{"compound": "Cd4Se3Te", "space_group": "P3m1", "system": "P substituting for Se (site 1 of 6), 1 in 18", "method": "DFT-HSE06", "computed gap between the highest occupied and lowest unoccupied levels [eV]": 0.000}
{"compound": "wolframite-type gallium orthotantalate", "space_group": "P2/c, No. 13", "system": "platinum-for-gallium substitution, dopant: Pt, 12.5%", "method": "DFT-r2SCAN", "computed gap between the highest occupied and lowest unoccupied levels [eV]": 0.677}
{"compound": "monoclinic Ga7P3As2Sb2", "space_group": "Cm, No. 8", "system": "neutral fluorine interstitial defect, 42-atom host supercell", "method": "DFT-r2SCAN", "computed gap between the highest occupied and lowest unoccupied levels [eV]": 0.000}
{"compound": "triclinic SnGe5S3Te3", "space_group": "P1, No. 1", "system": "iodine-for-tellurium substitution (site 3 of 3), 1-in-12 replacement", "method": "DFT-PBEsol", "computed gap between the highest occupied and lowest unoccupied levels [eV]": 0.000}
{"compound": "monoclinic Nb4PbLi11O16", "space_group": "P2, No. 3", "method": "DFT-HSE06", "computed gap between the highest occupied and lowest unoccupied levels [eV]": 1.877, "max. atomic spin moment m_s [μB]": 0.512}
{"compound": "NbTe4", "space_group": "C2/c", "system": "Co substituting for Nb, 1 in 6", "method": "DFT-HSE06", "remark": "doubtful: the moment doesn't fit the electron count, so bands are partly filled on this k-mesh", "computed gap between the highest occupied and lowest unoccupied levels [eV]": 0.000, "net magnetic moment of the simulation cell (spin only) [μB]": 3, "max. atomic spin moment m_s [μB]": 2.295}
{"compound": "trigonal CdPb2S3", "space_group": "P-3m1, No. 164", "system": "neutral vacancy on the lead sublattice, 24-atom host supercell", "method": "revPBE0", "remark": "doubtful: the k-points may have missed a band edge, or a crossing of bands", "computed gap between the highest occupied and lowest unoccupied levels [eV]": 0.575}
{"compound": "triclinic CaSbO4", "space_group": "P-1, No. 2", "system": "fluorine-for-oxygen substitution (site 2 of 4), 1-in-16 replacement", "method": "DFT-PBEsol", "computed gap between the highest occupied and lowest unoccupied levels [eV]": 0.149}
{"compound": "HgTe", "space_group": "F-43m", "system": "Fe substituting for Hg, 1 in 16", "method": "N12", "remark": "doubtful: the moment doesn't fit the electron count, so bands are partly filled on this k-mesh", "computed gap between the highest occupied and lowest unoccupied levels [eV]": 0.000}
{"compound": "tetragonal ordered Cd0.25Zn0.75S", "space_group": "P-4m2, No. 115", "system": "arsenic-for-sulfur substitution (next to 2 Cd and 2 Zn), dopant: As, 12.5%", "method": "r2SCAN0", "computed gap between the highest occupied and lowest unoccupied levels [eV]": 0.000}
{"compound": "Pb4Sn3S7", "space_group": "R3m", "system": "Bi substituting for Pb (site 2 of 4), 6.25% Bi", "method": "DFT-HSE06", "computed gap between the highest occupied and lowest unoccupied levels [eV]": 0.000}
{"compound": "Ba2IrZnO6", "space_group": "Fm-3m", "system": "Cl substituting for O, 1 in 18", "method": "DFT-r2SCAN", "remark": "not the ground state", "computed gap between the highest occupied and lowest unoccupied levels [eV]": 0.000}